Computed values

Q: What does HSE give for NaBiTe2 (P3m1)?
A: The calculated energy gap is 1.38 eV.

Task: estimate the HSE result for an ultrathin sheet of zirconium disulfide (ZrS<sub>2</sub>) (bilayer, 0° twist, S over deeper-lying S).
Answer: calculated energy gap 1.80 eV

Q: What does EAM (force field) give for Pt<sub>3</sub>Co<sub>3</sub>Mo<sub>2</sub> (P-4m2)?
A: The c<sub>44</sub> is 100.5 GPa and the highest phonon frequency at q = 0 for the cell used in the calculation is 237.1 cm⁻¹.

Task: estimate the HSE06@PBE result for a sheet of InS (two layers, parallel, S over In).
Answer: calculated energy gap 2.09 eV

Task: estimate the optB86b-vdW result for a sheet of HfSe2 (two layers, turned 180°, Se over Hf).
Answer: ionization energy 6.23 eV

Q: What does PET-OMat-S (machine-learned potential) give for AlGaSe<sub>3</sub> (Cc)?
A: The E<sub>f</sub> is -0.71 eV atom⁻¹.

Q: What does PET-OMat-S+D3(BJ) (machine-learned potential) give for cubic perovskite cesium tin iodide?
A: The E<sub>f</sub> is -1.23 eV atom⁻¹.

Task: estimate the r²SCAN+D3(BJ) result for an ultrathin sheet of gallium antimonide (GaSb) (bilayer, 180° twist, Sb on top of Sb).
Answer: work function Φ 4.45 eV

Q: What does GGA-PBEsol give for Hf<sub>2</sub>GeSiO<sub>8</sub> (Cmmm)?
A: The average electron effective mass is 0.41 mₑ.

Q: What does PET-MAD-S 1.6 (machine-learned potential) give for PtTiSe<sub>2</sub>Te<sub>2</sub> (P3m1) (superlattice with a 1 + 1 repeat)?
A: The bulk modulus B is 32 GPa.

Task: estimate the r²SCAN+D3(BJ) result for HfCl4 (P2/c).
Answer: average electron effective mass 2.54 mₑ

Task: estimate the GGA-PBEsol result for SnNi (P6<sub>3</sub>/mmc).
Answer: D(E) averaged from about 0.4 eV below to about 0.4 eV above E<sub>F</sub> 0.505 states/eV per atom

Q: What does r²SCAN give for WTiSeS (P3m1)?
A: The V/N is 15.5 Å³/atom.

Q: What does PBE+D3(BJ) give for VMoS<sub>2</sub>Te<sub>2</sub> (P3m1)?
A: The magnetic moment per atom is 0.12 μ_B/atom.

Q: What does PBE+D3 give for an ultrathin sheet of Sb<sub>2</sub>Se<sub>2</sub>Te (parallel-stacked bilayer, Se on top of Te)?
A: The calculated minimum direct band gap is 0.575 eV.

Task: estimate the PET-OMat-S (machine-learned potential) result for Ni<sub>3</sub>Pt<sub>3</sub>Mn<sub>2</sub> (Pmmm).
Answer: V/N 13.2 Å³/atom